crystal & space group & case & method & formation energy [eV] \\
\hline
SnSi$_4$Ge$_5$ & No. 8 & neutral V$_{Ge}$ (site 2 of 5), 30-atom cell, from the pure elements & PET-OMat-S (machine-learned potential) & 2.52 \\